{"compound": "SnGeCSiO8", "space_group": "Imm2", "method": "PW91", "remark": "doubtful: it includes the strain energy of another functional's geometry", "mixing enthalpy with respect to Imm2 SnGe2SiO8 and Imm2 SnC2SiO8 [meV per atom]": 183.5}
{"compound": "Ti3Se4Te2", "space_group": "P-3m1", "system": "Sb replacing Te (SbTe), substituted fraction x = 1/8", "method": "r2SCAN+rVV10", "remark": "doubtful: it includes the strain energy of another functional's geometry", "ΔE_sub [eV]": 1.17}
{"compound": "KH", "space_group": "Fm-3m", "method": "hybrid DFT (HSE06)", "calculated electronic band gap [eV]": 4.52}
{"compound": "scheelite-type yttrium vanadate", "method": "DFT-PBE", "E_f [eV/atom]": -3.02}
{"compound": "ordered Sn0.25Ge0.75", "space_group": "P63mc", "method": "DFT (LDA)", "calculated energy gap between occupied and unoccupied states [eV]": 0.000}
{"compound": "(100) orthorhombic perovskite lanthanum scandium oxide surface", "system": "5.8 Å slab", "method": "DFT-PBE", "VBM depth below vacuum [eV]": 5.17}
{"compound": "(110) L10 InMg surface", "system": "6.9 Å slab", "method": "DFT-PBEsol", "density of states N(E) averaged over approximately E_F ± 0.2 eV [states/eV per atom]": 0.608}
{"compound": "MoTaSe4", "space_group": "C2/m", "system": "2D form, 3 monolayers", "method": "DFT (r2SCAN)", "density of states N(E) averaged over approximately E_F ± 0.2 eV [states/eV per atom]": 0.538}
{"compound": "TiKO3", "space_group": "Pmm2", "method": "DFT-PBEsol", "cell parameter a [angstrom]": 3.634, "b lattice parameter [angstrom]": 3.634, "c-axis lattice parameter [angstrom]": 5.581}
{"compound": "(010) NbLaBa2O6 surface", "space_group": "C2/m", "system": "9.2 Å slab", "method": "DFT-PBE", "nearest-neighbor distance averaged over all atoms [angstrom]": 2.175, "height difference between the highest and lowest nuclei in the film [angstrom]": 8.663, "smallest interatomic separation [angstrom]": 1.856}
{"compound": "ordered Al0.25In0.75As0.5Sb0.5", "space_group": "Fmm2", "method": "DFT (LDA)", "V/N [Å³ per atom]": 29.2}
{"compound": "ordered Hf0.5Ti0.5Si2", "space_group": "Amm2", "system": "Ga replacing Si (GaSi) (site 3 of 4), 25% Ga doping", "method": "DFT-PBEsol", "density of states N(E) averaged over approximately E_F ± 0.4 eV [states/eV per atom]": 0.293}
{"compound": "Sb2Se3 (diantimony triselenide)", "system": "Ge replacing Sb (GeSb) (6-fold site) in a sheet, 12.5% Ge doping", "method": "DFT-PBE", "workfunction [eV]": 5.04}
{"compound": "(001) B20 nickel monosilicide surface", "space_group": "P213", "system": "11.3 Å slab", "method": "DFT (r2SCAN)", "surface energy per unit area [J m-2]": 0.87}
{"compound": "ReMo3S8", "space_group": "Pmm2", "system": "I replacing S (IS) (site 1 of 4), substituted fraction x = 1/16", "method": "PET-OMAD-S (machine-learned potential)", "remark": "doubtful: it includes the strain energy of another functional's geometry", "ΔE_sub [eV]": 1.61}
{"compound": "FeRh (iron rhodium)", "system": "thin film exposing the (110) face, ca. 11 Å thick, outermost iron exchanged for indium", "method": "DFT-PBE", "net spin moment [μB/atom]": 1.31}
{"compound": "GaMn", "system": "thin film exposing the (110) face, parent-cubic {100} orientation, with a thickness of about 9 Å", "method": "DFT-PBEsol", "density of states N(E) averaged over approximately E_F ± 0.2 eV [states/eV per atom]": 0.658, "spin polarization around the Fermi energy [%]": -2.24, "maximum local spin moment [μ_B]": 2.652}
{"compound": "(11-20) PbSiGe2 surface", "space_group": "R3m", "system": "8.5 Å slab", "method": "PET-OMat-S (machine-learned potential)", "surface energy per unit area [J m-2]": 0.54}
{"compound": "Hf3GeO8", "space_group": "P-43m", "system": "neutral Hf vacancy (VHf), pure-element reservoirs, 24-atom supercell", "method": "DFT-PBE", "defect formation enthalpy ΔH_f [eV]": 16.48}
{"compound": "(110) half-Heusler SnPdZr surface", "system": "4.5 Å slab", "method": "HSE06@PBE", "calculated direct band gap [eV]": 1.034}
{"compound": "TiPtSe4", "space_group": "P-3m1", "system": "As substituting for Se (next to 3 Ti), 25% As", "method": "MS2", "density of states N(E) averaged over approximately E_F ± 0.4 eV [states/eV per atom]": 0.339}
{"compound": "(0001) ilmenite-type magnesium metastannate surface", "system": "18.8 Å slab", "method": "DFT-PBEsol", "E_vac − E_CBM [eV]": 3.31}
{"compound": "SiCO4", "space_group": "C2221", "system": "(110) surface, 4.4 Å film", "method": "PBE+D3(BJ)", "calculated electronic band gap [eV]": 6.59}
{"compound": "CaNiPI", "space_group": "R3m", "system": "sheet, 1 layer", "method": "PBE+D3(BJ)", "remark": "doubtful", "workfunction [eV]": 5.35}